Relaxed structures from a DFT study of these cases:
- an O vacancy with added 2 H near the interface of amorphous SiO2 on monolayer MoS2
- an O vacancy near the interface of amorphous SiO2 on monolayer MoS2

They can include metastable forms and reference structures, such as a clean host or a free molecule. Learned potentials proposed many of the starting structures, and made any amorphous part.

A periodic cell (H10Mo16O85S32Si41, charge +2), relaxed in r2SCAN+rVV10:
184
Lattice="12.6898 0 0 0 10.9897 0 0 0 22.2049" pbc="T T T"
S 2.599 2.648 1.623
S 5.774 2.645 1.626
S 8.946 2.636 1.622
S 12.118 2.64 1.621
S 1.017 5.392 1.621
S 4.187 5.394 1.629
S 7.354 5.385 1.628
S 10.532 5.386 1.615
S 2.61 8.137 1.631
S 5.771 8.142 1.623
S 8.944 8.143 1.622
S 12.117 8.132 1.622
S 1.019 10.888 1.627
S 4.188 10.887 1.621
S 7.356 10.886 1.626
S 10.53 10.881 1.618
Mo 1.011 1.732 3.176
Mo 4.185 1.732 3.17
Mo 7.361 1.726 3.176
Mo 10.533 1.722 3.174
Mo 2.599 4.477 3.175
Mo 5.768 4.473 3.179
Mo 8.947 4.47 3.168
Mo 12.116 4.473 3.169
Mo 1.015 7.225 3.168
Mo 4.19 7.225 3.181
Mo 7.361 7.224 3.166
Mo 10.525 7.218 3.166
Mo 2.605 9.97 3.176
Mo 5.769 9.974 3.177
Mo 8.943 9.967 3.174
Mo 12.118 9.965 3.166
S 2.601 2.646 4.724
S 5.772 2.642 4.726
S 8.951 2.64 4.72
S 12.115 2.644 4.72
S 1.011 5.392 4.721
S 4.186 5.39 4.73
S 7.363 5.389 4.72
S 10.529 5.387 4.709
S 2.601 8.141 4.727
S 5.781 8.141 4.721
S 8.943 8.132 4.715
S 12.115 8.135 4.716
S 1.013 10.886 4.721
S 4.186 10.897 4.717
S 7.361 10.886 4.725
S 10.534 10.876 4.707
O 10.672 1.393 7.303
O 4.534 9.47 7.394
H 10.448 0.481 7.531
H 4.272 8.568 7.604
H 1.075 3.02 7.735
O 10.715 4.001 7.699
O 10.992 6.686 7.664
H 10.102 8.331 7.651
O 9.571 9.148 7.664
H 11.893 7.017 7.75
O 7.117 9.913 7.95
Si 10.258 2.57 8.363
Si 5.589 10.123 8.462
O 5.237 0.697 8.606
H 8.811 2.559 8.622
Si 10.735 5.357 8.611
Si 8.322 9.125 8.711
O 3.078 2.139 8.925
Si 1.511 2.488 9.041
O 7.882 7.624 9.101
O 9.257 5.441 9.245
O 0.666 1.129 9.399
O 5.495 3.143 9.449
Si 4.552 1.841 9.523
O 6.538 5.453 9.498
O 11.119 2.453 9.741
O 11.957 5.319 9.651
Si 7.936 6.192 9.829
O 5.512 9.357 9.87
O 8.689 9.874 10.081
O 1.189 3.568 10.219
Si 12.02 1.233 10.326
Si 5.481 4.519 10.298
O 3.976 5.096 10.252
O 11.091 10.889 10.298
O 1.62 6.147 10.387
Si 0.517 4.982 10.624
O 3.75 7.628 10.641
Si 3.104 6.213 11.025
Si 9.631 10.765 11.017
O 8.975 1.264 11.122
O 4.46 1.489 11.092
Si 4.526 8.949 11.077
O 3.433 10.116 11.308
O 8.034 6.142 11.44
O 12.477 1.533 11.846
O 5.816 4.394 11.88
O 10.488 6.004 11.97
Si 3.732 0.495 12.136
O 9.048 3.704 12.155
O 0.121 5.051 12.203
Si 8.524 2.183 12.384
Si 9.075 5.325 12.372
O 5.449 8.757 12.391
O 0.682 10.106 12.43
O 6.906 2.168 12.472
O 9.716 10.143 12.514
O 2.341 1.157 12.602
O 3.062 6.003 12.635
O 12.458 7.652 12.706
Si 0.8 0.699 12.79
Si 11.824 6.174 12.865
Si 6 3.35 13.098
O 4.74 0.096 13.341
Si 0.629 8.819 13.409
O 7.293 10.358 13.51
O 2.148 8.269 13.649
Si 5.771 9.848 13.561
O 9.046 1.374 13.709
O 4.595 2.851 13.737
Si 8.844 10.738 13.77
O 8.838 5.613 13.932
Si 2.718 6.79 14.013
O 0.364 0.93 14.323
O 6.824 3.979 14.352
O 11.381 6.013 14.418
O 12.683 9.345 14.82
O 1.541 6.065 14.886
O 4.086 6.886 14.891
O 5.527 9.134 14.977
Si 9.889 6.069 15.068
O 9.353 10.118 15.155
Si 4.027 2.923 15.26
O 2.787 3.923 15.296
O 9.322 7.508 15.53
Si 0.22 10.808 15.495
O 3.546 1.468 15.756
Si 4.775 7.997 15.84
Si 6.739 3.74 15.953
Si 1.738 4.907 16.007
O 5.167 3.496 16.274
O 9.92 5.045 16.32
Si 9.23 8.943 16.253
O 11.724 0.3 16.447
O 7.575 2.412 16.402
O 1.587 10.778 16.355
O 0.454 4.012 16.479
O 3.615 8.721 16.711
O 7.359 4.971 16.818
Si 2.615 0.886 16.938
O 5.88 7.425 16.902
O 7.838 9.167 17.082
O 10.508 8.967 17.238
O 2.33 5.578 17.374
Si 8.84 4.95 17.52
O 9.562 1.137 17.588
O 1.817 2.081 17.679
Si 11.13 0.887 17.819
Si 8.332 2.142 17.821
Si 0.558 3.1 17.841
Si 6.637 8.451 17.931
O 3.547 0.107 18.006
Si 3.809 9.503 18.115
O 11.914 2.261 18.192
O 8.939 3.563 18.348
O 9.153 6.176 18.51
O 5.406 9.377 18.515
H 6.688 0.9 18.718
Si 11.133 9.142 18.71
O 12.646 8.552 18.781
O 7.308 1.597 18.952
Si 2.044 5.309 18.96
O 11.269 10.747 18.998
O 0.927 4.118 19.055
O 2.689 8.898 19.125
H 4.027 4.343 19.264
O 7.38 7.867 19.252
Si 8.861 7.298 19.63
Si 1.303 8.218 19.64
O 3.419 4.922 19.731
O 1.472 6.619 19.709
O 10.07 8.39 19.708
O 8.801 6.645 21.124
H 8.189 5.908 21.202
O 1.057 8.738 21.178
H 0.963 9.691 21.258

A periodic cell (H10Mo16O85S32Si41, charge +4), relaxed in HSE06+D3(BJ):
184
Lattice="12.6898 0 0 0 10.9897 0 0 0 22.2049" pbc="T T T"
S 1.443 2.419 2.043
S 4.623 2.421 1.993
S 7.826 2.416 2.028
S 3.035 5.146 1.995
S 9.407 5.148 2.023
S 6.225 5.152 1.984
S 1.467 7.939 1.967
S 4.627 7.911 1.964
S 7.808 7.92 1.968
S 10.973 7.95 1.965
S 3.04 10.68 1.983
S 6.218 10.671 1.971
S 9.387 10.704 2.013
S 12.567 10.711 2.024
S 10.976 2.423 2.121
S 12.544 5.15 2.074
Mo 3.051 1.504 3.549
Mo 6.207 1.504 3.527
Mo 4.637 4.254 3.533
Mo 3.04 6.996 3.51
Mo 6.22 6.995 3.502
Mo 9.39 7.01 3.515
Mo 12.57 7.069 3.509
Mo 4.63 9.749 3.506
Mo 7.797 9.745 3.519
Mo 1.471 9.754 3.531
Mo 10.973 9.766 3.532
Mo 9.37 1.496 3.614
Mo 12.589 1.503 3.627
Mo 1.5 4.239 3.584
Mo 7.798 4.264 3.552
Mo 10.932 4.263 3.634
S 12.582 5.257 5.005
S 4.633 7.906 5.023
S 7.791 7.91 5.041
S 10.975 7.937 5.033
S 6.205 10.658 5.037
S 1.515 2.413 5.129
S 4.639 2.422 5.076
S 7.743 2.432 5.085
S 3.086 5.189 5.083
S 6.207 5.188 5.069
S 9.331 5.225 5.103
S 1.481 7.933 5.059
S 9.364 10.622 5.084
S 12.579 10.623 5.1
S 3.062 10.654 5.062
S 10.976 2.388 5.197
H 12.505 5.518 6.337
H 10.042 9.396 7.048
H 8.515 2.195 7.218
H 4.483 8.749 7.299
Si 10.724 2.565 7.494
O 11.053 4.109 7.59
O 4.617 9.665 7.55
O 9.276 1.982 7.776
H 11.092 7.389 7.806
O 9.896 8.767 7.761
O 7.343 9.548 7.769
O 11.661 6.603 7.901
Si 5.93 10.063 8.384
O 11.727 1.793 8.51
O 5.847 0.693 8.556
Si 11.134 5.317 8.705
Si 8.585 9.044 8.689
O 3.557 1.983 9.156
O 5.912 3.228 9.276
O 9.655 5.433 9.296
O 1.207 0.903 9.523
Si 5.173 1.831 9.451
O 6.973 5.541 9.463
O 8.377 7.704 9.534
Si 12.302 0.935 9.727
O 12.263 4.834 9.749
O 8.848 10.252 9.72
O 5.94 9.351 9.831
O 4.353 5.212 9.973
Si 8.369 6.165 9.964
Si 2.266 2.02 10.059
Si 5.839 4.613 10.129
O 11.4 10.681 10.102
O 1.936 6.017 10.239
O 1.62 3.415 10.409
O 3.957 7.723 10.449
Si 0.894 4.872 10.664
Si 3.44 6.248 10.807
Si 9.882 10.821 10.775
O 9.668 1.439 10.941
Si 4.831 8.965 10.917
O 5.148 1.496 11.047
O 3.802 10.234 10.995
O 12.588 1.523 11.456
O 8.446 5.897 11.554
O 2.582 1.351 11.704
O 6.015 4.454 11.716
Si 4.181 0.531 11.861
H 11.928 2.022 11.968
O 10.942 6.133 11.955
O 9.865 3.677 12.144
O 1.161 10.151 12.074
Si 9.073 2.274 12.231
O 7.483 2.455 12.179
O 0.528 5.066 12.231
O 9.778 10.117 12.215
O 5.607 8.827 12.322
Si 1.134 0.71 12.384
Si 9.651 5.279 12.427
O 3.476 6.054 12.411
O 0.252 7.725 12.493
Si 12.291 6.286 12.835
Si 6.469 3.493 12.921
Si 1.122 8.886 13.159
O 4.774 0.106 13.268
O 7.413 10.555 13.314
O 2.622 8.344 13.399
O 9.415 1.332 13.504
Si 5.941 9.925 13.483
Si 9.012 10.736 13.542
O 5.169 2.836 13.627
Si 3.177 6.85 13.797
O 0.865 1.102 13.876
O 9.503 5.441 13.998
O 7.281 4.223 14.106
O 11.913 6.249 14.396
O 0.479 9.56 14.476
O 2.005 6.134 14.659
O 4.528 6.963 14.673
O 5.8 9.257 14.908
O 9.559 10.068 14.863
O 3.288 4.001 15.016
Si 4.59 3.087 15.141
Si 10.443 6.15 15.101
Si 0.745 0.014 15.168
O 9.688 7.536 15.395
Si 7.266 3.992 15.728
Si 5.125 8.027 15.735
O 4.204 1.659 15.754
Si 2.231 4.96 15.772
O 2.179 0.013 15.85
O 12.258 0.503 16.088
O 8.024 2.602 16.084
O 5.688 3.831 16.066
Si 9.564 8.991 16.071
O 0.949 4.051 16.186
O 10.571 5.243 16.417
O 7.976 5.155 16.597
O 3.933 8.665 16.614
Si 3.119 0.995 16.74
O 6.271 7.46 16.729
O 10.905 9.135 16.942
O 8.195 9.214 16.916
O 10.016 1.258 17.108
O 2.82 5.603 17.133
O 2.207 2.106 17.445
Si 11.559 1.026 17.468
Si 8.771 2.206 17.483
Si 9.359 5.038 17.485
Si 0.992 3.179 17.583
O 3.896 0.098 17.808
Si 7.01 8.483 17.782
O 12.308 2.398 17.87
Si 4.159 9.506 17.99
O 9.356 3.571 18.146
H 7.205 0.805 18.317
O 5.763 9.394 18.338
Si 11.511 9.289 18.441
O 7.764 1.547 18.549
O 0.32 8.689 18.547
O 9.553 6.156 18.605
O 11.664 10.902 18.64
Si 2.45 5.402 18.722
O 1.369 4.183 18.783
O 3.047 8.975 19.027
O 7.767 7.907 19.077
H 4.423 4.478 19.232
O 1.764 6.702 19.351
O 10.427 8.56 19.407
Si 9.259 7.437 19.547
Si 1.622 8.297 19.451
O 3.791 5.112 19.57
O 1.332 8.755 20.982
O 9.232 7.041 21.115
H 8.615 6.346 21.346
H 1.922 9.432 21.315

A periodic cell (H10Mo16O85S32Si41, charge +2), relaxed in HSE06+D3(BJ):
184
Lattice="12.6898 0 0 0 10.9897 0 0 0 22.2049" pbc="T T T"
S 5.822 2.671 1.734
S 9.005 2.663 1.719
S 12.186 2.672 1.745
S 1.079 5.42 1.74
S 4.229 5.413 1.743
S 7.401 5.409 1.718
S 10.592 5.417 1.71
S 2.656 8.173 1.748
S 5.818 8.17 1.722
S 8.997 8.175 1.707
S 12.172 8.17 1.728
S 1.073 10.926 1.745
S 4.236 10.924 1.737
S 7.408 10.915 1.719
S 10.592 10.916 1.729
S 2.652 2.678 1.763
Mo 8.999 4.5 3.247
Mo 7.416 7.247 3.243
Mo 10.578 7.253 3.245
Mo 1.073 1.755 3.297
Mo 4.248 1.759 3.282
Mo 7.416 1.755 3.261
Mo 10.586 1.762 3.268
Mo 2.655 4.509 3.299
Mo 5.825 4.502 3.272
Mo 12.173 4.514 3.268
Mo 4.242 7.247 3.271
Mo 1.064 7.251 3.272
Mo 2.656 10.007 3.282
Mo 5.827 10.003 3.265
Mo 8.99 9.994 3.256
Mo 12.179 9.997 3.27
S 2.666 2.668 4.843
S 5.841 2.672 4.81
S 8.995 2.679 4.796
S 12.173 2.694 4.811
S 1.056 5.431 4.819
S 4.252 5.426 4.819
S 7.422 5.422 4.79
S 10.569 5.427 4.772
S 2.653 8.166 4.806
S 5.841 8.161 4.787
S 8.989 8.155 4.775
S 12.158 8.159 4.799
S 1.067 10.907 4.824
S 4.249 10.922 4.804
S 7.415 10.916 4.796
S 10.577 10.903 4.776
H 11.01 0.9 6.571
H 4.717 8.598 6.923
H 11.745 6.871 7.148
O 11.125 1.267 7.462
H 2.929 2.277 7.49
O 4.397 9.293 7.503
H 10.02 8.294 7.635
O 10.994 4.017 7.678
O 10.96 6.732 7.684
O 9.487 9.101 7.69
Si 11.733 2.634 7.979
O 6.989 9.848 7.951
O 4.974 0.661 8.417
Si 5.461 10.073 8.415
O 2.822 2.244 8.466
Si 10.787 5.388 8.567
Si 8.235 9.1 8.686
Si 1.179 2.479 9.02
O 9.286 5.389 9.138
O 7.834 7.601 9.163
Si 4.397 1.818 9.333
O 5.291 3.123 9.292
O 6.594 5.311 9.389
O 0.772 1.014 9.627
O 11.243 2.3 9.708
O 11.953 5.285 9.673
Si 7.952 6.115 9.749
H 10.289 2.276 9.971
O 5.429 9.61 9.951
O 8.58 9.951 10.019
O 3.986 5.154 10.146
O 1.224 3.603 10.161
Si 5.447 4.494 10.174
O 1.64 6.173 10.349
O 11.094 10.736 10.379
Si 12.076 0.992 10.476
Si 0.538 5.037 10.618
O 3.788 7.661 10.569
O 3.96 1.518 10.821
O 9.155 1.335 11.049
Si 3.137 6.259 10.957
Si 9.568 10.719 10.985
Si 4.461 9.004 11.076
O 3.272 10.075 11.341
O 8.042 6.029 11.358
O 5.778 4.302 11.738
O 10.497 5.989 11.934
O 12.396 1.493 11.952
Si 3.573 0.503 12.052
O 9.127 3.683 12.149
O 0.141 5.071 12.186
O 6.946 2.154 12.3
Si 8.563 2.182 12.342
Si 9.092 5.311 12.346
O 5.377 8.792 12.389
O 0.62 10.112 12.48
O 9.551 10.111 12.472
O 3.102 6.03 12.557
O 2.257 1.153 12.701
O 12.415 7.661 12.68
Si 11.814 6.176 12.85
Si 0.734 0.679 12.92
Si 6.015 3.303 12.983
O 4.763 0.215 13.098
Si 0.597 8.79 13.422
Si 5.671 9.918 13.528
O 4.618 2.803 13.61
O 2.11 8.237 13.6
O 7.204 10.377 13.586
O 9.012 1.345 13.655
Si 8.765 10.72 13.777
O 8.834 5.639 13.886
Si 2.721 6.775 13.954
O 6.855 3.927 14.217
O 0.257 0.897 14.417
O 11.365 6.007 14.388
O 1.562 6 14.793
O 4.077 6.921 14.822
O 12.675 9.286 14.843
O 5.262 9.298 14.942
Si 9.874 6.086 15.046
Si 4.032 2.883 15.134
O 2.749 3.82 15.097
O 9.352 10.113 15.124
O 9.327 7.532 15.486
Si 0.231 10.725 15.56
O 3.611 1.43 15.676
Si 6.737 3.736 15.837
Si 4.699 8.044 15.804
Si 1.761 4.811 15.89
O 5.156 3.529 16.108
Si 9.222 8.949 16.249
O 1.68 10.712 16.244
O 7.543 2.402 16.296
O 9.899 5.059 16.28
O 0.465 3.954 16.382
O 11.798 0.172 16.574
O 7.348 4.97 16.69
O 5.891 7.488 16.759
O 3.543 8.629 16.763
Si 2.665 0.846 16.853
O 7.811 9.194 17.027
O 2.44 5.423 17.225
O 10.467 8.962 17.255
O 9.588 1.193 17.425
O 1.815 2.022 17.545
Si 8.798 4.948 17.466
Si 8.314 2.124 17.711
Si 11.107 0.882 17.84
Si 0.58 3.057 17.759
O 3.582 0.086 17.93
Si 6.615 8.455 17.867
Si 3.778 9.48 18.125
O 11.934 2.242 18.151
O 8.87 3.55 18.261
O 9.096 6.152 18.469
O 5.381 9.349 18.472
H 6.746 0.781 18.63
O 7.319 1.523 18.825
Si 2.083 5.291 18.818
O 12.586 8.659 18.832
Si 11.051 9.166 18.754
O 0.999 4.075 18.942
O 11.084 10.776 19.042
O 7.337 7.833 19.165
O 2.652 8.962 19.157
O 1.437 6.643 19.367
H 3.962 4.266 19.466
Si 8.796 7.258 19.614
Si 1.261 8.224 19.605
O 3.419 5.023 19.683
O 10.001 8.349 19.69
O 8.713 6.63 21.094
O 1.004 8.583 21.158
H 8.001 6.022 21.296
H 1.753 8.502 21.753

A periodic cell (H10Mo16O85S32Si41), relaxed in HSE06+D3(BJ):
184
Lattice="12.6898 0 0 0 10.9897 0 0 0 22.2049" pbc="T T T"
S 2.383 2.713 1.577
S 5.564 2.709 1.575
S 8.737 2.701 1.576
S 11.905 2.705 1.575
S 0.802 5.456 1.58
S 3.972 5.452 1.58
S 7.148 5.45 1.578
S 10.325 5.451 1.577
S 2.395 8.2 1.606
S 5.562 8.202 1.58
S 8.737 8.212 1.583
S 11.899 8.197 1.583
S 7.146 10.949 1.578
S 10.319 10.944 1.579
S 0.798 10.952 1.581
S 3.97 10.952 1.574
Mo 0.8 1.793 3.115
Mo 3.974 1.796 3.106
Mo 7.148 1.791 3.114
Mo 10.322 1.789 3.116
Mo 2.388 4.54 3.12
Mo 5.56 4.537 3.115
Mo 8.737 4.533 3.11
Mo 11.906 4.536 3.113
Mo 0.797 7.283 3.121
Mo 3.98 7.278 3.12
Mo 7.156 7.285 3.11
Mo 10.316 7.283 3.116
Mo 2.387 10.044 3.12
Mo 5.557 10.04 3.115
Mo 8.729 10.032 3.119
Mo 11.906 10.031 3.118
S 11.907 2.709 4.648
S 10.315 5.446 4.642
S 7.152 5.451 4.648
S 5.57 8.197 4.638
S 10.315 10.943 4.642
S 3.971 10.968 4.644
S 2.39 2.705 4.65
S 5.56 2.706 4.651
S 8.736 2.704 4.652
S 3.977 5.449 4.657
S 0.796 5.451 4.658
S 2.389 8.204 4.654
S 8.73 8.197 4.654
S 11.901 8.199 4.655
S 0.799 10.954 4.658
S 7.143 10.953 4.654
H 4.901 8.841 6.801
H 11.739 6.73 7.111
O 10.835 1.354 7.333
O 4.637 9.598 7.329
H 10.475 0.464 7.385
O 10.935 6.651 7.628
H 1.164 2.969 7.71
O 10.782 3.961 7.724
H 10.19 8.331 7.67
O 9.678 9.151 7.751
O 7.212 9.911 7.998
Si 10.342 2.517 8.344
Si 5.67 10.133 8.442
H 8.896 2.466 8.585
Si 10.775 5.336 8.582
O 5.326 0.692 8.708
Si 8.408 9.114 8.745
O 3.138 2.118 8.981
Si 1.569 2.464 9.025
O 7.953 7.618 9.141
O 9.317 5.422 9.268
O 0.728 1.112 9.411
O 5.544 3.144 9.495
O 6.599 5.444 9.518
Si 4.61 1.838 9.57
O 11.995 5.326 9.633
O 11.167 2.42 9.756
Si 8 6.177 9.831
O 5.533 9.315 9.822
O 8.747 9.852 10.135
O 1.222 3.564 10.183
Si 12.081 1.215 10.325
Si 5.535 4.527 10.315
O 4.04 5.116 10.273
O 1.669 6.132 10.387
O 11.159 10.868 10.355
Si 0.554 4.976 10.584
O 3.766 7.635 10.722
Si 3.14 6.206 11.037
Si 9.694 10.75 11.043
O 4.509 1.515 11.149
Si 4.583 8.953 11.051
O 9.034 1.246 11.153
O 3.507 10.13 11.312
O 8.083 6.113 11.447
O 12.557 1.514 11.845
O 5.858 4.397 11.903
O 10.531 6.01 11.966
Si 3.793 0.49 12.159
O 9.131 3.692 12.181
O 0.157 5.043 12.17
O 5.54 8.783 12.348
Si 8.595 2.178 12.4
Si 9.133 5.313 12.369
O 0.757 10.082 12.446
O 6.981 2.186 12.488
O 9.77 10.139 12.547
O 3.081 5.961 12.644
O 2.401 1.126 12.653
O 12.502 7.642 12.707
Si 0.857 0.677 12.795
Si 11.875 6.161 12.841
Si 6.063 3.354 13.109
O 4.791 0.074 13.365
Si 0.681 8.794 13.415
Si 5.833 9.834 13.547
O 7.343 10.369 13.531
O 9.101 1.371 13.73
O 2.181 8.22 13.673
O 4.678 2.828 13.761
Si 8.894 10.739 13.786
O 8.897 5.607 13.927
Si 2.758 6.745 14.02
O 0.385 0.905 14.316
O 6.877 3.99 14.365
O 11.439 5.991 14.396
O 0.048 9.324 14.822
O 1.606 6.013 14.912
O 4.136 6.852 14.875
O 5.589 9.081 14.939
Si 9.954 6.064 15.051
O 9.387 10.115 15.172
Si 4.106 2.9 15.277
O 2.841 3.862 15.285
O 9.398 7.509 15.498
Si 0.283 10.786 15.489
O 3.659 1.446 15.796
Si 4.831 7.964 15.815
Si 6.799 3.742 15.962
Si 1.81 4.846 16.017
Si 9.275 8.924 16.25
O 5.23 3.506 16.283
O 9.982 5.051 16.306
O 1.676 10.763 16.296
O 7.626 2.41 16.402
O 11.812 0.264 16.467
O 0.524 3.959 16.488
O 3.679 8.697 16.68
O 7.431 4.964 16.821
Si 2.691 0.845 16.935
O 5.927 7.385 16.875
O 7.872 9.119 17.06
O 10.537 8.955 17.239
O 2.426 5.487 17.376
O 9.634 1.139 17.538
Si 8.915 4.945 17.515
O 1.878 2.025 17.672
Si 11.188 0.857 17.822
Si 8.409 2.136 17.805
Si 0.63 3.048 17.851
Si 6.681 8.399 17.916
O 3.594 0.048 18.004
Si 3.856 9.445 18.105
O 11.982 2.221 18.193
O 9.025 3.551 18.319
O 9.225 6.164 18.498
O 5.452 9.32 18.496
O 12.674 8.536 18.735
Si 11.163 9.119 18.715
H 6.84 0.842 18.772
O 7.407 1.593 18.948
Si 2.104 5.269 18.964
O 11.276 10.723 18.995
O 1.013 4.058 19.056
O 2.738 8.819 19.085
O 7.422 7.812 19.225
H 4 4.207 19.49
O 1.486 6.594 19.615
Si 8.901 7.259 19.641
Si 1.32 8.198 19.603
O 10.105 8.356 19.691
O 3.459 4.94 19.781
O 8.84 6.618 21.113
O 0.997 8.789 21.064
H 8.065 6.122 21.379
H 1.647 8.658 21.761

A periodic cell (H8Mo16O86S32Si41), relaxed in r2SCAN+rVV10:
183
Lattice="12.6898 0 0 0 10.9897 0 0 0 22.2049" pbc="T T T"
S 2.456 2.682 1.502
S 5.633 2.676 1.503
S 8.804 2.673 1.5
S 11.977 2.68 1.502
S 0.872 5.429 1.51
S 4.043 5.422 1.512
S 7.215 5.419 1.512
S 10.395 5.426 1.508
S 2.467 8.166 1.541
S 5.631 8.169 1.513
S 8.806 8.179 1.517
S 11.967 8.159 1.516
S 0.874 10.917 1.508
S 4.041 10.916 1.506
S 7.213 10.914 1.508
S 10.386 10.908 1.506
Mo 0.876 1.759 3.06
Mo 4.044 1.763 3.055
Mo 7.218 1.759 3.061
Mo 10.389 1.76 3.054
Mo 2.457 4.508 3.067
Mo 5.629 4.503 3.066
Mo 8.809 4.503 3.059
Mo 11.976 4.513 3.064
Mo 4.051 7.246 3.075
Mo 0.866 7.252 3.077
Mo 7.224 7.253 3.064
Mo 10.386 7.253 3.074
Mo 2.459 10.01 3.074
Mo 5.627 10.006 3.068
Mo 8.794 9.998 3.07
Mo 11.98 9.994 3.061
S 2.459 2.674 4.619
S 5.63 2.672 4.619
S 8.806 2.673 4.617
S 11.981 2.681 4.603
S 0.869 5.42 4.631
S 4.045 5.415 4.628
S 7.222 5.417 4.619
S 10.385 5.418 4.621
S 2.46 8.172 4.63
S 5.64 8.165 4.616
S 8.797 8.165 4.63
S 11.972 8.171 4.632
S 0.869 10.922 4.625
S 4.042 10.935 4.617
S 7.21 10.923 4.625
S 10.388 10.906 4.601
H 10.964 1.193 6.434
H 4.847 8.703 6.922
O 4.63 9.54 7.345
O 11 1.26 7.394
O 11.031 6.572 7.638
O 10.914 3.957 7.677
H 10.223 9.89 7.734
H 10.613 7.44 7.76
O 9.731 9.066 7.849
O 0.573 2.708 7.914
O 7.2 9.891 8.038
Si 11.63 2.578 8.099
Si 5.644 10.111 8.463
Si 10.786 5.304 8.59
O 5.247 0.67 8.68
Si 8.399 9.1 8.793
O 3.061 2.157 8.853
O 8.003 7.569 9.088
Si 1.507 2.352 9.207
O 9.294 5.298 9.244
O 5.473 3.147 9.43
Si 4.524 1.85 9.499
O 6.57 5.437 9.477
O 11.375 2.298 9.691
O 11.948 5.182 9.723
O 0.898 0.942 9.802
Si 8.005 6.117 9.784
O 5.517 9.322 9.866
O 4.005 5.132 10.25
O 8.719 9.818 10.196
O 1.278 3.513 10.333
Si 5.496 4.524 10.27
O 1.611 6.104 10.434
O 11.169 10.774 10.444
Si 12.115 1.099 10.493
Si 0.532 4.918 10.667
O 3.691 7.651 10.694
Si 3.1 6.207 11.036
O 4.378 1.556 11.086
Si 4.515 8.957 11.064
Si 9.681 10.722 11.096
O 9.083 1.247 11.161
O 3.442 10.146 11.3
O 8.069 6.097 11.405
O 5.83 4.376 11.858
O 12.408 1.494 12.039
O 10.516 6.017 11.986
Si 3.723 0.519 12.133
O 9.105 3.69 12.193
O 0.136 5.018 12.258
O 6.946 2.154 12.413
Si 8.57 2.171 12.39
Si 9.106 5.316 12.359
O 5.436 8.761 12.388
O 0.718 10.097 12.523
O 9.727 10.128 12.608
O 2.345 1.16 12.672
O 3.091 5.974 12.652
O 12.498 7.633 12.748
Si 0.82 0.687 12.907
Si 11.849 6.159 12.888
Si 6.022 3.316 13.056
O 4.752 0.108 13.323
Si 0.666 8.789 13.467
O 7.282 10.356 13.535
Si 5.76 9.844 13.557
O 4.622 2.799 13.699
O 2.185 8.242 13.694
O 9.026 1.377 13.751
Si 8.826 10.742 13.825
O 8.829 5.633 13.91
Si 2.748 6.753 14.029
O 6.839 3.927 14.327
O 11.376 6.015 14.437
O 0.443 0.892 14.456
O 1.567 6.027 14.899
O 4.11 6.854 14.917
O 0.033 9.291 14.891
O 5.511 9.127 14.974
Si 9.872 6.073 15.058
Si 4.027 2.859 15.212
O 2.784 3.856 15.222
O 9.31 10.134 15.223
O 9.302 7.511 15.527
Si 0.251 10.743 15.591
O 3.53 1.41 15.722
Si 6.734 3.692 15.928
Si 4.787 7.984 15.854
Si 1.769 4.838 15.988
O 5.161 3.431 16.232
O 9.886 5.026 16.289
Si 9.213 8.928 16.289
O 7.577 2.377 16.396
O 11.724 0.233 16.497
O 0.474 3.962 16.468
O 1.601 10.715 16.475
O 3.633 8.709 16.73
O 7.33 4.936 16.789
O 5.893 7.41 16.913
Si 2.647 0.857 16.959
O 7.829 9.145 17.13
O 2.412 5.462 17.348
O 10.494 8.94 17.258
Si 8.812 4.941 17.496
O 9.575 1.141 17.596
O 1.863 2.07 17.68
Si 8.333 2.131 17.823
Si 0.583 3.066 17.844
Si 11.132 0.852 17.858
O 3.623 0.109 18.004
Si 6.635 8.415 17.974
Si 3.824 9.494 18.138
O 11.948 2.216 18.197
O 8.925 3.562 18.332
O 9.124 6.191 18.444
O 5.411 9.343 18.552
O 12.632 8.53 18.734
Si 11.117 9.11 18.736
H 6.74 0.843 18.768
Si 2.08 5.271 18.941
O 7.31 1.594 18.953
O 0.945 4.096 19.042
O 11.226 10.715 19.033
O 2.687 8.915 19.126
O 7.364 7.82 19.291
H 3.931 4.139 19.491
O 1.511 6.623 19.582
Si 8.852 7.241 19.645
Si 1.286 8.221 19.603
O 10.064 8.332 19.712
O 3.422 4.905 19.767
O 8.834 6.536 21.092
O 0.924 8.776 21.074
H 8.066 6.019 21.353
H 1.61 8.716 21.75
